Computed values

Crystal  Space group  Theory  Result
K2CeSi6O15  C2/c  r²SCAN shifted to the HSE06 gap  refractive index at 589 nm (at 17° from a) 1.61; refractive index at 589 nm (at 59° from c) 1.62; refractive index at 589 nm (along b) 1.64
bismuth tin selenide (Bi2SnSe4)  R-3m  r²SCAN+rVV10 shifted to the HSE06 gap  refractive index at 589 nm (across c) 5.64; refractive index at 589 nm (along c) 5.25
C16H16Cl2O2Sn  Cc  r²SCAN+rVV10 shifted to the HSE06 gap  refractive index at 589 nm (at 11° from c) 1.75; refractive index at 589 nm (along b) 1.75; refractive index at 589 nm (at 14° from a) 1.79
CrPoBr  P3m1  r²SCAN+rVV10 shifted to the HSE06 gap  refractive index at 589 nm (across c) 4.23; refractive index at 589 nm (along c) 3.58
BaCaFeN2  C2/m  r²SCAN shifted to the HSE06 gap  refractive index at 589 nm (at 3° from a) 2.86; refractive index at 589 nm (along b) 3.33; refractive index at 589 nm (nearly perpendicular to the ab plane) 3.84
UO(AsO4)  C2/c  r²SCAN+U shifted to the HSE06 gap  refractive index at 589 nm (along b) 1.83; refractive index at 589 nm (perpendicular to the bc plane) 1.85; refractive index at 589 nm (along c) 1.97
potassium hydride (KH5)  Imm2  r²SCAN shifted to the HSE06 gap  refractive index at 589 nm (along a) 1.66; refractive index at 589 nm (along b) 1.52; refractive index at 589 nm (along c) 1.71
C10H11ClN2O2S  P-1  r²SCAN+rVV10 shifted to the HSE06 gap  refractive index at 589 nm (at 16° from a) 1.58; refractive index at 589 nm (at 35° from b) 1.92; refractive index at 589 nm (at 32° from c) 2.05